{"formula": "Ru (ruthenium)", "sg": "P6_3/mmc", "case": "substitutional-interstitial Ni-O pair (Ni on the Ru site), separated by 3.11 Å, 2 host atoms adjacent to both, 4 Ru around O, 96-site supercell", "xc": "r2SCAN", "minimum O-Ru distance [Å]": 1.87}